Ni3TiTe5 (P-1); r2SCAN+rVV10 (remark: the magnetic order is undecided); magnetic moment 0.03 μB/atom
triclinic Zn3Au2F12 (zinc gold fluoride) (P-1, No. 2); the learned potential PET-MAD, at its own relaxed structure and not DFT's; volume in a learned potential, at its own relaxed structure 13.18 Å³ per atom; formation energy in a learned potential, at its own relaxed structures -1.865 eV per atom; energy above rivals in a learned potential, at its own relaxed structures 79 meV per atom